Calculated properties

According to rev-vdW-DF2, the reaction cyclo[C(CH2CH3)CH(O)CHCHCH]* → (EtCp)* + O* on Rh(100) (remark: not checked against measurements) has a reaction energy with each species adsorbed separately of -0.76 eV. According to RPBE//rev-vdW-DF2, the reaction SiH4* → SiH3* + H* on Si-terminated MnP-type RhSi(011) (axes b < a < c) precovered with 12.6 Si per nm² (1.58 nm² cell) (remark: not checked against measurements; the search may have missed a lower arrangement of the layer) has a reaction energy with each species adsorbed separately of -0.74 eV. According to HSE06-D3(BJ)//r2SCAN+rVV10, the etch step *ZnF + *O + HF(g) + HF(g) → *ZnF-F + *O-H + HF(g), where F is shared with Zn and Zn (HF splitting its H-F bond over ZnF and O, with a second HF as the proton's relay) on fluorinated wurtzite ZnO(0001), with 5.6 bridging F per nm² (at a site with one O that starts bonded to Zn at 1.95, Zn at 2.01, Zn at 2.04 and Zn at 2.05 Å, 1.08 nm² cell) (remark: not checked against measurements; the polar slab has an unscreened field) has an energy of the separated products relative to the separated reactants of -0.82 eV. According to HSE06-D3(BJ)//r2SCAN+rVV10, the reaction SiHCl2* → SiCl2* + H* (decomposition of an adsorbed fragment; the group's H moves to a surface Si atom that is three or more bonds from its site, and its Si atom bonds to a surface Si atom that is two bonds from its site) at the two atoms of one dimer (Si-SiHCl2 and Si-H) on clean Si(001)-(2×1) apart from the reaction site (2.36 nm² cell) (remark: not checked against measurements; the reference surface relaxed to a lower form) has a ΔE_rxn of -0.82 eV. At the r2SCAN+rVV10//rev-vdW-DF2 level, the dissociation step AlH3(N(CH3)3)(ad) → AlH3(ad) + N(CH3)3(ad) on the Al-terminated NiAl(100) slab (remark: this method puts whole depositions too far uphill) shows a reaction energy with each species adsorbed separately of 0.23 eV. At the optB88-vdW//rev-vdW-DF2 level, the reaction Hf(N(CH3)2)2CpN* + H* → Hf(N(CH3)2)CpN* + HN(CH3)2* on Hf/N-terminated HfN(100) (remark: this method puts whole depositions too far uphill) shows a reaction energy with each species adsorbed separately of 0.42 eV. According to RPBE//rev-vdW-DF2, the reaction CO* → C* + O* on Mo(110) precovered with 8.9 Cl per nm² (1.12 nm² cell) (remark: not checked against measurements; the surface itself rearranges; the layer rearranges into a higher form than its reference, and a lower one may exist) has a reaction energy with each species adsorbed separately of -1.15 eV. According to r2SCAN+rVV10//rev-vdW-DF2, the reaction Ru(chd)(CO)3* → Ru(chd)(CO)2* + CO* on Ru/Si-terminated CsCl-type RuSi(110) (chd: 1,3-cyclohexadiene) (remark: this method puts whole depositions too far uphill) has a reaction energy with each species adsorbed separately of -1.28 eV.